Simulation summary

the reaction CHC(O)CCHO* → CHCC(CH)O* + O* on Ir(100) by RPBE//rev-vdW-DF2 (remark: not checked against measurements) → reaction energy relative to isolated adsorbed species, without coadsorbate interactions 0.13 eV